First-principles data

compound	case	method	remark	result
reaction cyclo[CCCHCHCHCH]* → cyclo[CCCCHCHCH]* + H* on Si-terminated tetragonal WSi2(112) precovered with 14.5 Si per nm²	surface cell area 1.24 nm²	r²SCAN+rVV10//rev-vdW-DF2	the same calculation in rev-vdW-DF2 missed its lab check on clean surfaces' barriers; the surface itself rearranges; the layer rearranges into a lower form than its reference; the barrier may be far too high, as the path may not begin at the reactant's lowest pose; the search may have missed a lower arrangement of the layer	reverse Ea relative to isolated adsorbed products 2.22 eV
HCOOH* → CHOH* + O* on Ru(0001) with 1.3 hfac ligands per nm² preadsorbed	1.59 nm² cell, hfac: hexafluoroacetylacetonate	r²SCAN+rVV10//rev-vdW-DF2	the same calculation in rev-vdW-DF2 missed its lab check on clean surfaces' barriers	reverse Ea relative to isolated adsorbed products 1.69 eV
SiH3Cl* → SiH2Cl* + H* on Co/Si-terminated CoSi(100) with 3.2 Me-amd per nm²	1.56 nm² cell, Me-amd: N,N'-dimethylacetamidinate	r²SCAN+rVV10//rev-vdW-DF2	the same calculation in rev-vdW-DF2 missed its lab check on clean surfaces' barriers; the layer rearranges into a lower form than its reference; the layer has a lower arrangement that the search missed; the surface itself rearranges; the layer rearranges into a higher form than its reference, and a lower one may exist; the slab's lower magnetic state isn't used	reverse Ea relative to isolated adsorbed products 0.85 eV
elementary step RuCl2* → RuCl* + Cl* on RuSi(110) (CsCl structure, Ru/Si termination) precovered with 14.4 Si nm⁻²	surface cell area 0.97 nm²	RPBE//rev-vdW-DF2	an adsorbed state may be short-lived; the surface itself rearranges; the saddle has no imaginary mode on a rigid slab; a lower path, on which other bonds change too, may exist	reverse Ea relative to isolated adsorbed products 1.02 eV
SiH4* dissociation into SiH3* + H* on the Mo(321) surface at an acac coverage of 1.8 nm⁻²	1.67 nm² cell, acac: acetylacetonate	r²SCAN+rVV10//rev-vdW-DF2	the same calculation in rev-vdW-DF2 missed its lab check on clean surfaces' barriers; the layer has a lower arrangement that the search missed	reverse Ea relative to isolated adsorbed products 2.07 eV; transition-state energy referenced to the vapor-phase reactant -1.93 eV
reaction HCl* → Cl* + H* on Si-terminated PtSi(011) (axes b < a < c) precovered with 6.3 Cl per nm²	surface cell area 1.58 nm²	RPBE//rev-vdW-DF2	the layer rearranges into a higher form than its reference, and a lower one may exist; the surface itself rearranges	reverse Ea relative to isolated adsorbed products 0.80 eV
decomposition of H2O2* into OOH* and H* over Ir(111) with MeCp preadsorbed at 1.9 × 10¹⁴ cm⁻²	surface cell area 1.61 nm²	rev-vdW-DF2	this method missed its lab check on clean surfaces' barriers; an adsorbed state may be short-lived	reverse Ea relative to isolated adsorbed products 0.67 eV
SiH2Cl2* → SiHCl2* + H* on F-precovered, Si-terminated Mo3Si(110) (14.8 F/nm²)	surface cell area 1.35 nm²	RPBE//rev-vdW-DF2	the surface itself rearranges; the layer rearranges into a higher form than its reference, and a lower one may exist; the layer rearranges into a lower form than its reference; the layer has a lower arrangement that the search missed; counts from the reactant's rearranged layer; may include a further rebuilding of the surface	reverse Ea relative to isolated adsorbed products 1.33 eV